Q: What does PET-OMat-S (machine-learned potential) give for a substitutional Mn impurity at the Fe site (MnFe) in cubic Al3FeBa [Pm-3m] (substituted fraction x = 1/7)?
A: The ΔE_sub is 0.15 eV.

Task: estimate the PBEsol result for a substitutional Ni impurity at the Zn site (NiZn) in ilmenite-type ZnGeO3 (substituted fraction x = 1/8).
Answer: ΔE_sub 1.83 eV

Q: What does r2SCAN give for a substitutional As impurity at the Se site (AsSe) (site 2 of 4) in rhombohedral Cd5MgSe6 [R3] (substituted fraction x = 1/12)?
A: The ΔE_sub is 2.29 eV.

Task: estimate the r2SCAN result for Co substituting for Ru (site 2 of 2) in NbRu3 [I4/mmm] (1 in 24).
Answer: ΔE_sub 0.29 eV

Task: estimate the r2SCAN result for Ba substituting for Zr in Zr2Si [I4/mcm] (1 in 16).
Answer: ΔE_sub 4.21 eV

Q: What does HSE06 give for a substitutional Ni impurity at the Nb site (NiNb) in monoclinic NbLaBa2O6 [C2/m] (substituted fraction x = 1/4)?
A: The ΔE_sub is 10.36 eV.

Task: estimate the rVV10 result for a substitutional Cr impurity at the W site (Cr_W) (site 1 of 2) in monoclinic SnVW2S8 [Cm] (substituted fraction x = 1/4) (remark: doubtful).
Answer: ΔE_sub 0.55 eV

Q: What does MACE-MPA-0+D3(BJ) (machine-learned potential) give for a substitutional C impurity at the O site (CO) in Zn2SiO4 phase II (substituted fraction x = 1/16)?
A: The ΔE_sub is 7.16 eV.

Q: What does r2SCAN+D3(BJ) give for a substitutional S impurity at the Te site (STe) in rhombohedral PtTe [R-3m] (substituted fraction x = 1/14)?
A: The ΔE_sub is 0.15 eV.

Q: What does r2SCAN+rVV10 give for a substitutional O impurity at the P site (OP) in hexagonal NiLaP [P63/mmc] (substituted fraction x = 1/12)?
A: The ΔE_sub is 0.15 eV.

Q: What does HSE06 give for Se substituting for Zn in ZnAl2O4 spinel [Fd-3m] (1 in 4)?
A: The ΔE_sub is 6.26 eV.

Task: estimate the PET-OMat-S (machine-learned potential) result for a substitutional Bi impurity at the Co site (BiCo) in C15 Co2Nb (substituted fraction x = 1/16).
Answer: ΔE_sub 2.15 eV

Task: estimate the SevenNet-l3i5 (machine-learned potential) result for a substitutional Hf impurity at the Ti site (HfTi) (14-fold site) in rhombohedral ZnCo4Ti3 [R-3m] (substituted fraction x = 1/12).
Answer: ΔE_sub 0.03 eV

Q: What does TM give for Pd substituting for Ag (site 2 of 4) in Ag9Ga2Sn [P4/mmm] (1 in 18) (remark: doubtful: the cell isn't fully relaxed)?
A: The ΔE_sub is -0.78 eV.

Task: estimate the PET-MAD-S 1.6 (machine-learned potential) result for a substitutional La impurity at the Y site (LaY) in cubic AlY3O [Pm-3m] (substituted fraction x = 1/24).
Answer: ΔE_sub 0.14 eV

Task: estimate the MS-B86bl result for a substitutional Cd impurity at the Al site (CdAl) in orthorhombic AlPd2 [Pnma] (substituted fraction x = 1/8).
Answer: ΔE_sub 2.03 eV

Q: What does HSE06 give for a substitutional Sn impurity at the Al site (SnAl) in tetragonal AlNb2Zr [P4/mmm] (substituted fraction x = 1/8)?
A: The ΔE_sub is -0.20 eV.

Q: What does PET-OMat-S (machine-learned potential) give for a substitutional vanadium impurity at the Nb site in L10 IrNb (substituted fraction x = 1/16)?
A: The ΔE_sub is 0.11 eV.

Q: What does MS1 give for a substitutional W impurity at the Zr site (WZr) in tetragonal ZrS [I41md] (substituted fraction x = 1/18) (remark: doubtful: it includes the strain energy of another functional's geometry)?
A: The ΔE_sub is 4.73 eV.

Q: What does PBEsol give for a substitutional Ag impurity at the Mg site (AgMg) in cubic MgO2 (substituted fraction x = 1/16)?
A: The ΔE_sub is 6.38 eV.

Task: estimate the PBEsol result for Lu substituting for Y in LaY2Ir7Cu2 [C2/m] (1 in 6).
Answer: ΔE_sub 0.02 eV

Task: estimate the MACE-MPA-0 (machine-learned potential) result for a substitutional S impurity at the Se site (SSe) (site 2 of 6) in monoclinic Cd2MgSe3 [Cm] (substituted fraction x = 1/12).
Answer: ΔE_sub -0.05 eV

Task: estimate the PBEsol result for a substitutional Zn impurity at the Hg site (ZnHg) in monoclinic HgCu2SiSeTe3 [Cm] (substituted fraction x = 1/4).
Answer: ΔE_sub -0.44 eV

Task: estimate the r2SCAN+D3(BJ)-ATM result for a substitutional Sb impurity at the Se site (SbSe) (site 2 of 2) in hexagonal ZrSe2 [P63/mmc] (substituted fraction x = 1/24).
Answer: ΔE_sub 2.22 eV

Q: What does r2SCAN give for a substitutional As impurity at the Sb site (AsSb) in monoclinic Mg2BaSb2 [C2/c] (substituted fraction x = 1/16) (remark: doubtful: it includes the strain energy of another functional's geometry)?
A: The ΔE_sub is -0.46 eV.

Q: What does SOGGA give for Si substituting for As in YFe4As2 [P42/mnm] (1 in 8) (remark: doubtful: it includes the strain energy of another functional's geometry)?
A: The ΔE_sub is 0.01 eV.

Task: estimate the LDA result for a substitutional Pb impurity at the Ge site (PbGe) (next to 1 S) in monoclinic SnGe3S2Te2 [Pm] (substituted fraction x = 1/12) (remark: doubtful: it includes the strain energy of another functional's geometry).
Answer: ΔE_sub -0.44 eV

Task: estimate the r2SCAN result for a substitutional Nb impurity at the Re site (NbRe) (site 1 of 2) in trigonal ReMoS2Te2 [P3m1] (substituted fraction x = 1/6) (remark: doubtful: it includes the strain energy of another functional's geometry).
Answer: ΔE_sub -3.68 eV

Q: What does MACE-MPA-0 (machine-learned potential) give for Bi substituting for Sb in Ni6SiSb [P4/mmm] (1 in 4)?
A: The ΔE_sub is 1.12 eV.

Task: estimate the PET-OMat-S+D3(BJ) (machine-learned potential) result for Sb substituting for Se (site 2 of 4) in InGa3Se4 [Pmm2] (1 in 16).
Answer: ΔE_sub 1.84 eV

Task: estimate the HSE06 result for a substitutional P impurity at the N site (PN) (site 4 of 4) in rhombohedral GaIn5N6 [R3] (substituted fraction x = 1/12) (remark: doubtful: it includes the strain energy of another functional's geometry).
Answer: ΔE_sub 0.55 eV

Q: What does AM05 give for a substitutional Ge impurity at the Sn site (GeSn) (site 2 of 3) in orthorhombic Sn8La2Mg [Cmmm] (substituted fraction x = 1/24) (remark: doubtful: it includes the strain energy of another functional's geometry)?
A: The ΔE_sub is 0.26 eV.